formula & case & functional & remark & result \\
\hline
4H-SiC(112̄0) with all other sites capped by H & reaction CH3* → CH2* + H* (decomposition of an adsorbed fragment; the group's H moves to a surface C atom that is bonded to its site) at two bonded surface atoms (Si-CH3 and bare C), surface supercell of 1.07 nm² & r²SCAN+rVV10 & - & ZPE correction to the barrier -0.16 eV; ZPE correction to the reaction energy -0.06 eV \\
(2×1)-reconstructed Si(100) surface with one NH₂/H pair on every dimer and all NH₂ on the same side of the row & etch step (*Si)2(*SiH)Si(NH2) + H2O(g) + H2O(g) → (*Si)2(*SiH)Si(OH) + H2O(g) + NH3(g) (H2O replacing NH2, with a second H2O as the proton's relay), in-plane cell area of 1.18 nm² & r²SCAN+rVV10 & - & ZPE(TS) − ZPE(adsorbed reactant) -0.09 eV; ZPE correction to the transition-state energy relative to the separated reactants 0.08 eV; ΔE_ZPE (coadsorption of both molecules, before reaction) 0.17 eV; ZPE contribution to the overall reaction energy (reactants and products both separated) 0.04 eV \\
bare a-HfO₂ & etch step Cl2(g) → Cl (on 1 Hf and 1 O) + Cl (on 1 Hf) (Cl2 breaking its Cl-Cl bond), cell area 1.19 nm² & r²SCAN+rVV10 & one patch of a glass that a learned potential made & zero-point vibrational energy correction to the barrier from the adsorbed state 0.00 eV; zero-point energy correction to the transition-state energy, relative to the separated reactants 0.02 eV; ZPVE correction to the adsorption energy before reaction 0.02 eV; difference in zero-point vibrational energy between the product and the separated reactants 0.04 eV \\
otherwise clean Si(001)-(2×1) with all first-layer atoms being Ge & reaction SiHCl* → Si* + HCl(g) (elimination from an adsorbed fragment; the group's Cl leaves with one of its own H atoms) bridging neighbouring atoms of two dimers in one row (Ge and Ge), surface supercell of 2.36 nm² & r²SCAN+rVV10 & the saddle covers only part of the step & ZPE correction to the activation barrier, measured from the start of the path -0.03 eV \\
otherwise unpassivated Ge(001)-(2×1) & reaction GeH2* → GeH* + H* (decomposition of an adsorbed fragment; the group's H moves to a surface Ge atom that is two bonds from its site) bridging the two atoms of one dimer (Ge and Ge), surface supercell of 2.56 nm² & r²SCAN+rVV10 & - & ZPE correction to the barrier -0.11 eV; ZPE correction to the reaction energy -0.01 eV \\
H-passivated AlN(0001) (2×2) surface with N adatoms & reaction Ga(CH3)3(g) + H* → Ga(CH3)2* + CH4(g) (exchange with a surface group; the molecule's C atom bonds to the surface group's H atom, and the rest of the molecule stays on the surface) at a surface N adatom, surface supercell of 1.00 nm² & r²SCAN+rVV10 & - & zero-point correction to E_a from the adsorbed state -0.10 eV; zero-point energy correction to the transition-state energy relative to the separated reactants -0.07 eV; change in zero-point energy on adsorption, before reaction 0.03 eV; ΔE_ZPE of the overall reaction, from separated reactants to separated products 0.00 eV \\
α-cristobalite SiO₂(101) with 4.9 single Si-OH groups per nm² & reaction O-SiMe3* + BCl3 → O-BCl2* + SiMe3Cl (inhibitor's displacement; following O-H* + SiMe3(NMe2) → O-SiMe3* + HNMe2; the grafted Si is bonded to one O of the surface), surface supercell of 1.63 nm² & r²SCAN+rVV10 & - & zero-point correction to E_a from the adsorbed state 0.03 eV; zero-point energy correction to the transition-state energy relative to the separated reactants 0.06 eV; change in zero-point energy on adsorption, before reaction 0.03 eV; ΔE_ZPE of the overall reaction, from separated reactants to separated products 0.00 eV \\
otherwise unpassivated Si(001)-(2×1) & reaction H* + H* → H2(g) (recombinative desorption) at the two atoms of one dimer (Si-H and Sn-H), surface supercell of 2.36 nm² & r²SCAN+rVV10 & the surface rearranged as it relaxed & ZPE correction to the barrier -0.07 eV; ZPE correction to the reaction energy, with separated products as the final state -0.13 eV \\
clean GaN(11-20) & reaction In(CH3)3(g) → In(CH3)2* + CH3* (dissociative adsorption; In(CH3)2 goes to the N atom and CH3 to the Ga atom) at two bonded surface atoms (bare Ga and bare N), 1.14 nm² cell & r²SCAN+rVV10 & - & zero-point correction to E_a from the adsorbed state -0.05 eV; zero-point energy correction to the transition-state energy relative to the separated reactants 0.02 eV; change in zero-point energy on adsorption, before reaction 0.08 eV; zero-point vibrational contribution to the energy of reaction, with the separated reactants as the zero of energy and the product as the final state 0.07 eV \\
pristine Ir(111) surface & reaction NMe2* + H* → HNMe2 (ligand's removal by adsorbed hydrogen; following HNMe2 → NMe2* + H*), surface supercell of 1.02 nm² & r²SCAN+rVV10 & - & ZPE correction to the barrier -0.03 eV; ZPE correction to the reaction energy, with separated products as the final state 0.15 eV \\
a-Si₃N₄ surface at coverages of 4.3 nm⁻² for NH₂ and 4.3 nm⁻² for NH & etch step (*N)3Si(NH2) + HF(g) → (*N)2SiF(NH2) + *NH (HF breaking the Si-N back bond), at the Si atom initially coordinated to four N atoms at 1.73, 1.73, 1.79 and 1.79 Å, breaking the 1.79 Å bond, 1.16 nm² supercell & r²SCAN+rVV10 & one patch of a glass that a learned potential made; one site of one small amorphous model; the surface is metastable, as it has a lower form & ZPE(TS) − ZPE(adsorbed reactant) 0.01 eV; ZPE correction to the transition-state energy relative to the separated reactants 0.09 eV; change in zero-point energy upon adsorption, before reaction 0.07 eV \\
Mo(110) at a terrace loading of 5.4 Cl/nm² & etch step *MoO2 + *Cl → MoO2Cl(g) (the Mo is an adatom, and takes Cl from the terrace), cell area 1.12 nm² & r²SCAN+rVV10 & - & ZPE correction to the activation energy (from the start of the reaction path) -0.01 eV \\
(110) face of rutile TiO₂ without adsorbates & etch step CF3I(g) → CF3 (on 1 O and 1 Ti) + I (on 1 Ti) (CF3I breaking its C-I bond), cell area 1.15 nm² & r²SCAN+rVV10 & sensitive to the slab's thickness & zero-point vibrational energy correction to the barrier from the adsorbed state -0.02 eV; zero-point energy correction to the transition-state energy, relative to the separated reactants -0.01 eV; ZPVE correction to the adsorption energy before reaction 0.01 eV; difference in zero-point vibrational energy between the product and the separated reactants 0.05 eV \\